4H-silicon carbide, Cu replacing C (Cu_C), 4H polytype, Cu displaced from the quasi-cubic C site, q = +3 / r2SCAN + T-matrix (remark: not checked against measurements; the defect's scattering is probably a little low; a weak resonance can come from the cell's size) / resonant phonon-scattering frequency 3.2 THz